DFT-HSE06 predicts that YMn2SnSi in Cmcm has a calculated band gap of 0.00 eV.
revTPSS predicts that D022 TaPd3 (+1.5% isotropic strain within the (001) plane) has a calculated band gap of 0.00 eV.
HISS+SOC predicts that Rh2CdHg3 in Cmmm has a calculated band gap of 0.00 eV.
GW (G0W0 from r²SCAN) gives CsAu2Cl2I in P21/m a calculated band gap of 2.22 eV.
GW (G0W0 from PBEsol) predicts that BeCN2 in I-42d (at p = 12 GPa) has a calculated band gap of 6.30 eV.
HSEsol gives Ta2Al in I4/mmm a calculated band gap of 0.00 eV. Measurements on Ta2Al (P42/mnm) find a band gap of 0 eV (metallic, no gap).
DFT-HSE06 gives Pt7Sn in Fm-3m a calculated band gap of 0.00 eV.
HSE06+D3(BJ) gives TaMo3S4Se2Te2 in P3m1 a calculated band gap of 0.00 eV.
HISS predicts that YNiB2 in Amm2 (at p = 4 GPa) has a calculated band gap of 0.00 eV.
optB88-vdW gives PbTiO3 in Imma a calculated band gap of 1.68 eV.
evGW0@r²SCAN predicts that K2H2S in C2/c has a calculated band gap of 6.41 eV.
DFT-HSE06 gives Li2CdZnAs2 in R3m (lattice fixed to that of Li2CdZnP2) a calculated band gap of 1.46 eV.
DFT-r2SCAN gives zircon-type yttrium orthovanadate (-4.5% isotropic strain within the (001) plane) a calculated band gap of 3.32 eV. As measured, unstrained YVO4 (I41/amd) has a band gap of 3.8 eV.
DFT-HSE06 gives CsRbMg2As2 in P4mm a calculated band gap of 1.79 eV.
r²SCAN+D3(BJ) predicts that CsZnCdBO3Cl2 in R3 has a calculated band gap of 3.69 eV.
DFT-HSE06 predicts that AuBiOS in Cmme (remark: doubtful) has a calculated band gap of 0.22 eV.